Crystal & Symmetry & Case & Method & Remark & Substitution energy [eV] \\
\hline
La$_{2}$MoO$_{6}$ & I4$_{1}$/acd, #142 & P$_\text{O}$ center (4-fold site), 1 in every 24 substituted & r²SCAN & - & 8.01 \\
Ba$_{4}$O$_{10}$Ti$_{3}$ & Fmm2, #42 & P$_\text{O}$ center (site 2 of 4), 1 in every 20 substituted & HSE06 & doubtful: it includes the strain energy of another functional's geometry & 5.15 \\
1T'-tantalum(IV) telluride & C2/m, #12 & I$_\text{Te}$ center (site 2 of 3), 1 in every 18 substituted & r2SCAN+D3(BJ) & doubtful: the cells may differ in a second way, such as a distortion that only some of them made, so their differences needn't come from the stated change & -0.34 \\
AlAs$_{3}$Ga$_{2}$ & R3, #146 & Si$_\text{Al}$ center (site 1 of 2), 1 in every 8 substituted & N12 & doubtful: it includes the strain energy of another functional's geometry & 1.36 \\
chalcopyrite As$_{2}$BeGe & - & Te$_\text{As}$ center, 1 in every 20 substituted & r²SCAN & - & 1.35 \\
AlIn$_{5}$P$_{6}$ & Pmm2, #25 & Ge$_\text{In}$ center (site 2 of 3), 1 in every 10 substituted & SCAN+rVV10 & doubtful: it includes the strain energy of another functional's geometry & 1.45 \\
ordered Mg$_{0.25}$Zn$_{0.75}$S & Cm, #8 & Ga$_\text{Zn}$ center (site 1 of 3), 1 in every 12 substituted & vdW-DF-C09 & doubtful: it includes the strain energy of another functional's geometry & 1.41 \\
STeW & - & Mo$_\text{W}$ center (6-fold site) in a sheet, 1 in every 12 substituted & MACE-MPA-0 (machine-learned potential) & - & -0.52 \\
A15 Nb3Al & Pm-3n & Ru substituting for Nb, 1 in 24 & LDA & doubtful: it includes the strain energy of another functional's geometry & -0.83 \\
orthorhombic platinum monosilicide & Pnma, #62 & Fe$_\text{Pt}$ center, 1 in every 16 substituted & r2SCAN+rVV10 & - & 0.64 \\
Ag$_{2}$Pt$_{3}$ & P1, #1 & Mg$_\text{Ag}$ center (site 3 of 4), 1 in every 12 substituted & HSE06 & doubtful: it includes the strain energy of another functional's geometry & -2.36 \\
Co$_{2}$La$_{6}$Rh & P$\bar{3}$1m, #162 & Y$_\text{La}$ center, 1 in every 18 substituted & r²SCAN & - & 0.07 \\